DFT results

Q: What does ωB97M-V/SMD//B3LYP-D4 give for the aqueous cleavage of the In-O bond of In(OH)2(H2O)-OGa(OH)2(H2O) (a cluster model of an oxide of In, Ga, Zn or Sn, such as IGZO or ITO) by H2O2 (keeping its O-O bond) (extra explicit waters: 3, etchant: 1 M, path: new group binds to the metal first) (remark: this method missed its lab check; includes the metal's uptake of water; the metal may hold too few waters; forms with a further bridge, which can be much lower, were left out)?
A: The electronic energy of the reactant complex relative to the separated reactants is -105.5 kJ/mol, the electronic energy of the first transition state relative to the separated reactants (In-O forms) is -95.7 kJ/mol, the electronic energy of the first intermediate relative to the separated reactants (with the bond whole and a new group other than water on the metal) is -106.9 kJ/mol, the electronic energy of the second transition state relative to the separated reactants (2 H transfers) is -75.0 kJ/mol, the electronic energy of the second intermediate relative to the separated reactants (with the bond whole and a new group other than water on the metal) is -113.5 kJ/mol and the electronic energy of the third transition state relative to the separated reactants (In-O breaks) is -69.9 kJ/mol.

Task: estimate the ωB97M-V/SMD//B3LYP-D4 result for the aqueous cleavage of the Si-O bond of Si((CH2)3NH2)(OH)2-OSiH3 (a cluster model of a low-k film or a silane's monolayer) by HF with H3O⁺ (reactants plus 3 explicit H2O, preformed etchant complex conc. 1 M, associative mechanism) (remark: this method missed its lab check).
Answer: electronic energy of the reactant complex relative to the separated reactants -123.8 kJ/mol, electronic energy of the first transition state relative to the separated reactants (Si-F forms) -82.4 kJ/mol, electronic energy of the first intermediate relative to the separated reactants (adduct) -96.4 kJ/mol, electronic energy of the second transition state relative to the separated reactants (H transfer) -98.1 kJ/mol, electronic energy of the second intermediate relative to the separated reactants (adduct) -107.7 kJ/mol and electronic energy of the third transition state relative to the separated reactants (Si-O breaks) -99.5 kJ/mol

Task: estimate the ωB97M-V/SMD//B3LYP-D4 result for H₃PO₄-induced splitting of Si(OSiH₃)₃-OH (SiO₂ model cluster) at its Si–O bond under aqueous conditions (associative attack at 1 molar etchant, with 3 more water molecules included explicitly) (remark: this method missed its lab check).
Answer: electronic energy of the reactant complex relative to the separated reactants -50.1 kJ/mol, electronic energy of the first transition state relative to the separated reactants (Si-O forms) -25.6 kJ/mol, electronic energy of the first intermediate relative to the separated reactants (adduct) -29.3 kJ/mol, electronic energy of the second transition state relative to the separated reactants (H transfer) -8.4 kJ/mol, electronic energy of the second intermediate relative to the separated reactants (adduct) -24.9 kJ/mol and electronic energy of the third transition state relative to the separated reactants (Si-O breaks) -20.5 kJ/mol

Task: estimate the ωB97M-V/SMD//B3LYP-D4 result for the acid hydrolysis of the Si–C bond in SiF₃-CH₂SiH₃ (a cluster model of SiC or SiCO) by H₃O⁺ in aqueous solution (associative attack at 1 molar etchant, with 3 more water molecules included explicitly) (remark: this method missed its lab check; probably too high, as the hydronium must stay beside the bond).
Answer: electronic energy of the reactant complex relative to the separated reactants -19.3 kJ/mol, electronic energy of the intermediate relative to the separated reactants (adduct) -11.5 kJ/mol, electronic energy of the second transition state relative to the separated reactants (Si-O forms, Si-C breaks and 3 H transfers) 114.2 kJ/mol and electronic energy of the product complex relative to the separated reactants -83.7 kJ/mol

Q: What does ωB97M-V/SMD//B3LYP-D4 give for the hydrolysis of Si(NH₂)₃-OSiH₃ (a SiON cluster model) at the Si-O bond by liquid water (associative route in pure H₂O, 3 explicit waters in addition to the reactants) (remark: this method missed its lab check)?
A: The electronic energy of the reactant complex relative to the separated reactants is -36.1 kJ/mol, the electronic energy of the first transition state relative to the separated reactants (Si-O forms and H transfer) is 30.2 kJ/mol, the electronic energy of the first intermediate relative to the separated reactants (adduct) is 27.9 kJ/mol, the electronic energy of the second transition state relative to the separated reactants (2 H transfers) is 29.6 kJ/mol, the electronic energy of the second intermediate relative to the separated reactants (adduct) is -76.9 kJ/mol and the electronic energy of the third transition state relative to the separated reactants (H transfer) is -38.4 kJ/mol.

Task: estimate the ωB97M-V/SMD//B3LYP-D4 result for the aqueous cleavage of the Si-N bond of SiCl(OH)2-NHSiH3 (a cluster model of nitride with leftover Cl) by HF (associative attack at 1 molar etchant, with 3 more water molecules included explicitly) (remark: this method missed its lab check).
Answer: electronic energy of the reactant complex relative to the separated reactants -36.9 kJ/mol, electronic energy of the first transition state relative to the separated reactants (Si-F forms and 2 H transfers) -16.8 kJ/mol, electronic energy of the first intermediate relative to the separated reactants (adduct) -59.8 kJ/mol, electronic energy of the second transition state relative to the separated reactants (H transfer) -48.3 kJ/mol, electronic energy of the second intermediate relative to the separated reactants (adduct) -86.5 kJ/mol and electronic energy of the third transition state relative to the separated reactants (Si-N breaks) -69.2 kJ/mol

Task: estimate the ωB97M-V/SMD//B3LYP-D4 result for HCl-induced Sn–O bond scission in Sn(OH)₃-OSi(OH)₃ (a cluster representing tin silicate) in water (via initial addition of the incoming ligand to the metal, 1 M etchant as a preformed complex, 3 added explicit waters) (remark: this method missed its lab check; includes the metal's uptake of water; the metal may hold too few waters; forms with a further bridge, which can be much lower, were left out).
Answer: electronic energy of the reactant complex relative to the separated reactants -135.6 kJ/mol, electronic energy of the first transition state relative to the separated reactants (Sn-Cl forms) -108.5 kJ/mol, electronic energy of the first intermediate relative to the separated reactants (with the bond whole and a new group other than water on the metal) -158.2 kJ/mol, electronic energy of the second transition state relative to the separated reactants (2 H transfers) -113.3 kJ/mol, electronic energy of the second intermediate relative to the separated reactants (with the bond whole and a new group other than water on the metal) -133.0 kJ/mol and electronic energy of the third transition state relative to the separated reactants (Sn-O breaks) -114.4 kJ/mol

Q: What does ωB97M-V/SMD//B3LYP-D4 give for the breaking of the Si-N bond by H₂PO₄⁻(aq) in SiN_x modeled as the cluster Si(NHSiH₃)₂F-NHSiH₃ (associative attack at 1 molar etchant, with 3 more water molecules included explicitly) (remark: this method missed its lab check)?
A: The electronic energy of the reactant complex relative to the separated reactants is -34.1 kJ/mol, the electronic energy of the first transition state relative to the separated reactants (Si-O forms) is -33.8 kJ/mol, the electronic energy of the first intermediate relative to the separated reactants (adduct) is -58.5 kJ/mol, the electronic energy of the second transition state relative to the separated reactants (H transfer) is -32.6 kJ/mol, the electronic energy of the second intermediate relative to the separated reactants (adduct) is -74.7 kJ/mol and the electronic energy of the third transition state relative to the separated reactants (Si-N breaks) is -55.7 kJ/mol.

Task: estimate the ωB97M-V/SMD//B3LYP-D4 result for the oxidative attack of H₂O₂ on the Si–Si bond of Si(OH)₃–SiH₃ (a cluster representing silicon) in water (explicit solvation by 2 extra waters, 1 molar etchant, oxidation in more than one elementary step) (remark: this method missed its lab check).
Answer: electronic energy of the reactant complex relative to the separated reactants -38.4 kJ/mol, electronic energy of the first transition state relative to the separated reactants (Si-O forms and 2 H transfers) 23.1 kJ/mol, electronic energy of the first intermediate relative to the separated reactants (adduct) 22.3 kJ/mol, electronic energy of the second transition state relative to the separated reactants (H transfer) 21.1 kJ/mol, electronic energy of the second intermediate relative to the separated reactants (adduct) -3.6 kJ/mol and electronic energy of the third transition state relative to the separated reactants (Si-O forms, Si-Si breaks, O-O breaks and H transfer) 40.3 kJ/mol

Task: estimate the ωB97M-V/SMD//B3LYP-D4 result for the aqueous cleavage of the Si-C bond of Si(OH)3-CH=CH2 (a cluster model of a low-k film, as made or after a plasma) by HF (associative attack at 1 molar etchant, with 3 more water molecules included explicitly) (remark: this method missed its lab check).
Answer: electronic energy of the reactant complex relative to the separated reactants -30.8 kJ/mol, electronic energy of the first transition state relative to the separated reactants (Si-F forms and H transfer) 2.2 kJ/mol, electronic energy of the intermediate relative to the separated reactants (adduct) -12.4 kJ/mol, electronic energy of the second transition state relative to the separated reactants (Si-C breaks and H transfer) 74.2 kJ/mol and electronic energy of the product complex relative to the separated reactants -147.7 kJ/mol

Q: What does ωB97M-V/SMD//B3LYP-D4 give for the aqueous cleavage of the Si-C bond of SiF3-CH3 (a cluster model of a low-k organosilicate) by HF (2 further explicit waters, etchant at 1 mol/L, associative path) (remark: this method missed its lab check)?
A: The electronic energy of the reactant complex relative to the separated reactants is -14.9 kJ/mol, the electronic energy of the first transition state relative to the separated reactants (Si-F forms and H transfer) is -6.2 kJ/mol, the electronic energy of the intermediate relative to the separated reactants (adduct) is -22.1 kJ/mol, the electronic energy of the second transition state relative to the separated reactants (Si-O forms, Si-C breaks and 2 H transfers) is 91.5 kJ/mol and the electronic energy of the product complex relative to the separated reactants is -109.5 kJ/mol.

Q: What does ωB97M-V/SMD//B3LYP-D4 give for H₃PO₄-induced splitting of Ga(OH)₂(H₂O)-OGa(OH)₂(H₂O) (Ga₂O₃ model cluster) at its Ga–O bond under aqueous conditions (extra explicit waters: 3, etchant: 1 M, path: new group binds to the metal first) (remark: this method missed its lab check; includes the metal's uptake of water; the metal may hold too few waters; forms with a further bridge, which can be much lower, were left out)?
A: The electronic energy of the reactant complex relative to the separated reactants is -94.3 kJ/mol, the electronic energy of the first transition state relative to the separated reactants (Ga-O forms) is -85.4 kJ/mol, the electronic energy of the intermediate relative to the separated reactants (with the bond whole and a new group other than water on the metal) is -137.0 kJ/mol, the electronic energy of the second transition state relative to the separated reactants (Ga-O breaks) is -96.0 kJ/mol and the electronic energy of the product complex relative to the separated reactants is -106.2 kJ/mol.

Q: What does ωB97M-V/SMD//B3LYP-D4 give for the aqueous cleavage of the Si-O bond of SiF-O at a corner of the cage Si4O6, whose other corners bear H (a cluster model of SiO2) by H3PO4 (associative attack at 1 molar etchant, with 3 more water molecules included explicitly) (remark: this method missed its lab check)?
A: The electronic energy of the reactant complex relative to the separated reactants is -29.9 kJ/mol, the electronic energy of the first transition state relative to the separated reactants (Si-O forms) is -30.7 kJ/mol, the electronic energy of the first intermediate relative to the separated reactants (adduct) is -45.7 kJ/mol, the electronic energy of the second transition state relative to the separated reactants (Si-O forms) is -26.0 kJ/mol, the electronic energy of the second intermediate relative to the separated reactants (adduct) is -60.9 kJ/mol and the electronic energy of the third transition state relative to the separated reactants (H transfer) is -49.9 kJ/mol.

Task: estimate the ωB97M-V/SMD//B3LYP-D4 result for the oxidative attack of HO₂⁻ on the Si–Si bond of the SiH₂(SiH₃)–SiH₃ cluster model of Si in water (explicit solvation by 3 extra waters, 1 molar etchant, oxidation in more than one elementary step) (remark: this method missed its lab check).
Answer: electronic energy of the reactant complex relative to the separated reactants -29.2 kJ/mol, electronic energy of the first transition state relative to the separated reactants (Si-O forms) -26.8 kJ/mol, electronic energy of the intermediate relative to the separated reactants (with the bond whole) -39.6 kJ/mol, electronic energy of the second transition state relative to the separated reactants (Si-O forms, Si-Si breaks and O-O breaks) -3.6 kJ/mol and electronic energy of the product complex relative to the separated reactants -549.1 kJ/mol

Q: What does ωB97M-V/SMD//B3LYP-D4 give for the aqueous HF/acetic acid etch step that breaks the Si-O bond of the SiO₂ model cluster Si(OSiH₃)F₂-OSiH₃ (reactants plus 3 explicit H2O, preformed etchant complex conc. 1 M, associative mechanism) (remark: this method missed its lab check)?
A: The electronic energy of the reactant complex relative to the separated reactants is -35.0 kJ/mol, the electronic energy of the first transition state relative to the separated reactants (Si-F forms) is -38.6 kJ/mol, the electronic energy of the intermediate relative to the separated reactants (adduct) is -64.9 kJ/mol, the electronic energy of the second transition state relative to the separated reactants (Si-O breaks and H transfer) is -30.6 kJ/mol and the electronic energy of the product complex relative to the separated reactants is -46.8 kJ/mol.

Task: estimate the ωB97M-V/SMD//B3LYP-D4 result for the reaction in which OH⁻ cleaves the P–F bond of [PH(O)₂-F]⁻ dissolved in water (with 3 extra water molecules treated explicitly, 1 mol L⁻¹ etchant, direct pathway involving no adduct) (remark: this method missed its lab check; continuum solvation is poor at so high a charge).
Answer: electronic energy of the reactant complex relative to the separated reactants -34.1 kJ/mol, electronic energy of the transition state relative to the separated reactants (P-O forms and P-F breaks) 20.7 kJ/mol and electronic energy of the product complex relative to the separated reactants -108.6 kJ/mol